Computed values

r2SCAN+rVV10 and r2SCAN run on Mg2Al2Te2S3 (P-3m1) finished: strongest infrared line = 279 cm-1, strongest infrared line's intensity = 1210 km/mol, total infrared intensity = 3896 km/mol, highest polar longitudinal frequency = 570 cm-1
r2SCAN run on SnSb2O6 (P-31m, trigonal) finished: strongest infrared line = 533 cm-1, strongest infrared line's intensity = 2032 km/mol, total infrared intensity = 7379 km/mol, highest polar longitudinal frequency = 664 cm-1
r2SCAN+U and HSE06 run on Sr2Ni(SeO3)2Cl2 (P21/c, monoclinic) finished: strongest infrared line = 680 cm-1, strongest infrared line's intensity = 1275 km/mol, total infrared intensity = 5283 km/mol, highest polar longitudinal frequency = 854 cm-1
r2SCAN run on CoSbS (P213, cubic) finished: strongest infrared line = 219 cm-1, strongest infrared line's intensity = 619 km/mol, total infrared intensity = 979 km/mol, highest polar longitudinal frequency = 355 cm-1
r2SCAN+rVV10 and r2SCAN run on Bi3SbSe6 (P21/m) finished: strongest infrared line = 76 cm-1, strongest infrared line's intensity = 1670 km/mol, total infrared intensity = 4532 km/mol, highest polar longitudinal frequency = 209 cm-1
r2SCAN run on beta-AgAlO2 finished: strongest infrared line = 847 cm-1, strongest infrared line's intensity = 360 km/mol, total infrared intensity = 2286 km/mol, highest polar longitudinal frequency = 911 cm-1
r2SCAN and HSE06 run on Cu2WO5 (C2/m, monoclinic) finished: strongest infrared line = 885 cm-1, strongest infrared line's intensity = 1217 km/mol, total infrared intensity = 4762 km/mol, highest polar longitudinal frequency = 1013 cm-1
r2SCAN+rVV10 and r2SCAN run on rhombohedral Bi2Se3 finished: strongest infrared line = 77 cm-1, strongest infrared line's intensity = 2081 km/mol, total infrared intensity = 2390 km/mol, highest polar longitudinal frequency = 180 cm-1
r2SCAN+U and HSE06 run on TlCoCl3 (P63/mmc, hexagonal) finished: strongest infrared line = 157 cm-1, strongest infrared line's intensity = 274 km/mol, total infrared intensity = 732 km/mol, highest polar longitudinal frequency = 279 cm-1
r2SCAN run on LaYF6 (P42/m, tetragonal) finished: strongest infrared line = 400 cm-1, strongest infrared line's intensity = 1058 km/mol, total infrared intensity = 2753 km/mol, highest polar longitudinal frequency = 540 cm-1
r2SCAN run on YTa3N6 (P21/m, monoclinic) finished: strongest infrared line = 304 cm-1, strongest infrared line's intensity = 5838 km/mol, total infrared intensity = 24487 km/mol, highest polar longitudinal frequency = 789 cm-1
r2SCAN+U and HSE06 run on Fe2Ti2O7 (C2/m, monoclinic) finished: strongest infrared line = 659 cm-1, strongest infrared line's intensity = 2512 km/mol, total infrared intensity = 16253 km/mol, highest polar longitudinal frequency = 1027 cm-1